Calculated properties

MnBPO4(OH)2 [P3221]
functional: r²SCAN+U
electron occupation of the 3d subshell per manganese atom: 5.2
occupied Mn 3d band center relative to the valence band maximum: -1.83 eV
electron occupation of the 1s subshell per hydrogen atom: 0.3
occupied H 1s band center relative to the valence band maximum: -7.57 eV
electron occupation of the 2p subshell per boron atom: 1.1
occupied B 2p band center relative to the valence band maximum: -7.26 eV

Ni2SiAs [#61]
functional: r2SCAN
mean atomic volume: 13.2 A^3/atom

Sr2CdAsP [#36]
functional: r²SCAN+rVV10
m_h* (∥ a): 0.22 m_0
hole mass along the b-axis: 0.73 m_0
hole effective mass along the c axis: 1.4 m_0

Ca2RhIrO6 [#12]
functional: r2SCAN
3d-projected local density of states at the Fermi level per eV per calcium atom: 0.012
4d-projected local density of states at the Fermi level per eV per rhodium atom: 0.92
5d-projected local density of states at the Fermi level per eV per iridium atom: 0.34
2p-projected local density of states at the Fermi level per eV per oxygen atom: 0.16

Zr2TaSi2 [#127]
functional: r2SCAN
B_0: 165 GPa

PdCuAl3 [#156]
functional: r2SCAN
first-neighbor distance r(Cu–Al): 2.46 Å
first-neighbor distance r(Pd–Al): 2.50 Å

LaIrZn2 [#160]
functional: r2SCAN
density of states at the Fermi level: 0.62 per eV per atom

AgIn2Se4 [#111]
functional: r²SCAN+rVV10
selenium 4p band centre (filled states only, Fermi level at zero): -2.28 eV